Formula, Case, Method, Remark, Result
hafnon (HfSiO₄), titanium at an interstitial site (Tiᵢ), DD-RSH-CAM, -, dNN(Ti–O) at q = +4 1.71 Å; dNN(Ti–O) at q = +3 1.96 Å; dNN(Ti–O) at q = +2 2.02 Å; dNN(Ti–O) at q = +1 2.03 Å; dNN(Ti–O) at q = -1 1.93 Å; dNN(Ti–O) at q = -2 2.03 Å
t-ZrO₂, titanium replacing zirconium (TiZr), DD-RSH-CAM, this charge state isn't settled, "dNN(Ti–O) at q = -3 2.15 Å; Ti off-site displacement, q = -3 0.21 Å"
cubic Dy₂O₃, titanium at an interstitial site (Tiᵢ), hybrid DFT (HSE06), -, dNN(Ti–O) at q = +4 1.80 Å; dNN(Ti–O) at q = +3 1.99 Å; dNN(Ti–O) at q = +2 2.17 Å; dNN(Ti–O) at q = +1 2.25 Å; dNN(Ti–O) at q = -1 2.19 Å; dNN(Ti–O) at q = -2 2.16 Å